DD-PBE0 on HSE06 geometries gives a complex of a substitutional Ge impurity at the Si site and a substitutional O impurity at the C site (GeSi–OC) in 4H-SiC (4H polytype, charge +1, spin 1/2, on the hexagonal site of C and the quasi-cubic site of Si, about Cs symmetry, nucleus: C with 3 Si at 1.86 to 1.87 Å and 1 Ge at 1.93 Å, 1.93 Å from the atom with the most spin) an isotropic ¹³C hyperfine coupling constant of 10.1 MHz, a ¹³C anisotropic hyperfine parameter b (A∥ = a + 2b) of 5.35 MHz and an atomic spin population (Voronoi partitioning) of 0.057 electrons.
r2SCAN on HSE06 geometries predicts that Na on a lattice site (NaC) in C (Fd$\bar{3}$m) (charge 0, spin 3/2, about Td symmetry, nucleus: C with 4 C at 1.52 to 1.54 Å, 3.67 Å from the atom with the most spin, mean of 12 alike) (remark: in a test radical the isotropic part was over 25% off the all-electron value) has an isotropic ¹³C hyperfine coupling constant of 2.64 MHz and a ¹³C anisotropic hyperfine parameter b (A∥ = a + 2b) of 0.53 MHz.